HBr on clean GaP(110), coverage 0.80 × 10¹⁴ cm⁻², molecular state
functional: r²SCAN+rVV10
remark: at best metastable, as a reacted form is lower in r2SCAN+rVV10
shortest bond from adsorbate Br to surface Ga: 2.86 Å
maximum adsorption-induced Br–H bond length change: 0.012 Å